Simulation summary

CaSr₃Zn₂ [P4/mmm, No. 123], (1 1 0) slab, 5.5 Å thick layer by HSE12s -> work function 2.62 eV
NiAs-type magnesium telluride, (112̄0) slab, 6.3 Å thick layer by GGA-PBEsol -> electron affinity 4.39 eV
BiSF [P63mc], (11-20) surface, 8.1 Å film by N12 -> ionization potential 5.50 eV
F₆GaRu [R3̄, No. 148] by rev-vdW-DF2+U -> largest spin moment on one atom 0.853 μB